Simulation summary

Crystal & Symmetry & Case & Theory & Remark & Result \\
\hline
Ga$_5$N$_2$As$_2$Sb & R3m, rhombohedral & - & r2SCAN & - & lowest zone-center optical phonon frequency (negative if imaginary) 39.12 cm⁻¹ \\
Sn3SbO4F3 & R3 & - & PBEsol & - & lowest zone-center optical phonon frequency (negative if imaginary) 50.77 cm⁻¹; ⟨ε$_∞$⟩ 4.535; directionally averaged long-wavelength refractive index 2.130; signed birefringence (n$_ε$ − n$_ω$) 0.213 \\
lanthanum lutetium oxide & P-6m2, hexagonal & - & r²SCAN+D3(BJ) & - & lowest zone-center optical phonon frequency (negative if imaginary) 82.99 cm⁻¹; ⟨ε$_∞$⟩ 3.446; directionally averaged long-wavelength refractive index 1.856; signed birefringence (n$_ε$ − n$_ω$) 0.242 \\
Y2NiMg & P4/mmm & - & PBEsol & - & lowest zone-center optical phonon frequency (negative if imaginary) 88.43 cm⁻¹; e-ph resistivity at room temperature (I ∥ ab) 23.28 μΩ·cm; electron-phonon mass enhancement parameter λ 0.384; mean free path l$_e$ of conduction electrons at room temperature 5.801 nm \\
Au$_2$YSi$_2$ & I4/mmm, tetragonal & [110]–[001] shear strain: +4.5% & r2SCAN & - & lowest zone-center optical phonon frequency (negative if imaginary) 45.31 cm⁻¹ \\
Ag3SO4F & P-43m & at 8 GPa & PBEsol+D3(BJ) & - & lowest zone-center optical phonon frequency (negative if imaginary) -50.98 cm⁻¹ \\
ordered Ba$_{0.25}$Sr$_{0.75}$S & Cmmm, orthorhombic & - & r2SCAN & - & lowest zone-center optical phonon frequency (negative if imaginary) 77.98 cm⁻¹; direction-averaged lattice contribution to the thermal conductivity at room temperature 6.295 W/mK; isotopically pure lattice thermal conductivity κ$_{pure}$ at room temperature, averaged over x, y and z 6.330 W/mK \\
Cd4Se2STe & Cmmm & - & r2SCAN & doubtful & lowest zone-center optical phonon frequency (negative if imaginary) -33.20 cm⁻¹ \\
NaBaSrO6I & R3 & - & r2SCAN & - & lowest zone-center optical phonon frequency (negative if imaginary) 79.76 cm⁻¹; ⟨ε$_∞$⟩ 2.849; directionally averaged long-wavelength refractive index 1.688; signed birefringence (n$_ε$ − n$_ω$) -0.052 \\
MgCN2 & R-3m & -2% uniaxial strain along [11-20] & r2SCAN & - & lowest zone-center optical phonon frequency (negative if imaginary) 260.1 cm⁻¹; direction-averaged lattice contribution to the thermal conductivity at room temperature 29.25 W/mK; 300 K lattice thermal conductivity (LTC) transverse to the c axis 27.84 W/mK; isotopically pure lattice thermal conductivity κ$_{pure}$ at room temperature, averaged over x, y and z 30.38 W/mK \\
AlCsS$_2$ & C2/c, monoclinic & - & MACE-MPA-0 (machine-learned potential) & - & lowest zone-center optical phonon frequency (negative if imaginary) 25.55 cm⁻¹ \\
BaNb2O6 & Pbam & - & PET-OMat-S+D3(BJ) (machine-learned potential) & - & lowest zone-center optical phonon frequency (negative if imaginary) 54.82 cm⁻¹ \\
germylrubidium & R3m, rhombohedral & - & r2SCAN & - & lowest zone-center optical phonon frequency (negative if imaginary) 40.70 cm⁻¹ \\
PdSeO3 & P21/m & -1.6% biaxial strain in the (001) plane & r²SCAN+rVV10 & - & lowest zone-center optical phonon frequency (negative if imaginary) 98.84 cm⁻¹ \\
Al$_4$AuPt$_5$Ca$_2$ & Cmmm, orthorhombic & - & PBEsol & - & lowest zone-center optical phonon frequency (negative if imaginary) 23.01 cm⁻¹ \\
RuScNaH$_6$ & F-43m, cubic & same cell size and shape as NaYRuH$_6$ & PBEsol & - & lowest zone-center optical phonon frequency (negative if imaginary) 119.4 cm⁻¹; ⟨ε$_∞$⟩ 6.472; directionally averaged long-wavelength refractive index 2.544; signed birefringence (n$_ε$ − n$_ω$) 0.000 \\
Al3NP2 & P3m1 & at 10 GPa & PBEsol & - & lowest zone-center optical phonon frequency (negative if imaginary) 65.38 cm⁻¹ \\
ZnAuLaP$_2$ & P3m1, trigonal & same cell size and shape as LaAuZnAs$_2$ & PET-OMat-S (machine-learned potential) & - & lowest zone-center optical phonon frequency (negative if imaginary) 54.27 cm⁻¹ \\
Cu$_2$MgGeTe$_3$Se & Cm, monoclinic & - & PET-OMat-S (machine-learned potential) & - & lowest zone-center optical phonon frequency (negative if imaginary) 46.04 cm⁻¹ \\
K$_2$CsI$_3$ & P-3m1, trigonal & - & HSE06 & - & lowest zone-center optical phonon frequency (negative if imaginary) 34.95 cm⁻¹ \\
TlLi$_2$Cl$_3$ & Immm, orthorhombic & - & optB86b-vdW & - & lowest zone-center optical phonon frequency (negative if imaginary) 48.70 cm⁻¹ \\
PdKCsCl$_4$ & Pmmm, orthorhombic & - & LDA & - & lowest zone-center optical phonon frequency (negative if imaginary) 68.66 cm⁻¹ \\
tin dioxide & Pbca, orthorhombic & - & PBEsol & - & lowest zone-center optical phonon frequency (negative if imaginary) 85.37 cm⁻¹ \\
MgZrTeO6 & P312 & +1% biaxial strain in the (11-20) plane & PBEsol & - & lowest zone-center optical phonon frequency (negative if imaginary) 49.18 cm⁻¹ \\
ZnPb$_3$S$_2$Se$_2$ & R3m, rhombohedral & same cell size and shape as Pb$_3$CdS$_2$Se$_2$ & LDA & - & lowest zone-center optical phonon frequency (negative if imaginary) -47.63 cm⁻¹ \\
RuPtAl2 & Pmmm & - & MACE-MPA-0 (machine-learned potential) & - & lowest zone-center optical phonon frequency (negative if imaginary) 103.2 cm⁻¹ \\
chalcopyrite copper aluminum disulfide & - & +1.5% (110) biaxial strain & HISS & - & lowest zone-center optical phonon frequency (negative if imaginary) 81.66 cm⁻¹ \\
tantalum diselenide & R-3m, rhombohedral & +3% (0001) biaxial strain & HSE06+D3(BJ) & - & lowest zone-center optical phonon frequency (negative if imaginary) 153.3 cm⁻¹ \\
In3Ga3P4Sb2 & P3m1 & +1.5% shear strain between [11-20] and [1-100] & PBEsol & - & lowest zone-center optical phonon frequency (negative if imaginary) 25.31 cm⁻¹ \\
lithium orthoniobate & I4/mmm, tetragonal & +1.5% biaxial strain in (110), no Poisson relaxation & PBEsol & - & lowest zone-center optical phonon frequency (negative if imaginary) -158.9 cm⁻¹ \\
TaPt2 & I4/mmm & - & HISS+SOC & - & lowest zone-center optical phonon frequency (negative if imaginary) 120.7 cm⁻¹ \\
ordered Zn$_{0.75}$Cd$_{0.25}$S$_{0.25}$Se$_{0.5}$Te$_{0.25}$ & P1, triclinic & uniaxially strained by -0.8% along [001] & r2SCAN & - & lowest zone-center optical phonon frequency (negative if imaginary) 59.45 cm⁻¹; ⟨ε$_∞$⟩ 6.617; directionally averaged long-wavelength refractive index 2.572 \\